Simulation summary

formula  space group  functional  result
B2 VRu  Pm-3m  r2SCAN  magnetic moment per atom 0.4 μB per atom
Ba5Ru2O9Cl2  P63/mmc, No. 194  r2SCAN  effective hole mass parallel to the ab plane 6.6 m₀
LaZnZr2N4  Cmcm  r2SCAN  imaginary part of the dielectric constant due to interband transitions at 0.5 eV 1.5; imaginary part of the dielectric constant due to interband transitions at 0.75 eV 2.7; imaginary part of the dielectric constant due to interband transitions at 1 eV 3.8; imaginary part of the dielectric constant due to interband transitions at 1.25 eV 7.8; imaginary part of the dielectric constant due to interband transitions at 1.5 eV 8.2; imaginary part of the dielectric constant due to interband transitions at 2 eV 3.5
Nb3Te5  P1, No. 1  r²SCAN+rVV10  electron occupation of the 4d subshell per niobium atom 4.4; normalized first moment of the occupied Nb 4d projected density of states about EF -2.58 eV; electron occupation of the 5s subshell per tellurium atom 1.7; normalized first moment of the occupied Te 5s projected density of states about EF -11.80 eV; electron occupation of the 5p subshell per tellurium atom 4.2; normalized first moment of the occupied Te 5p projected density of states about EF -3.51 eV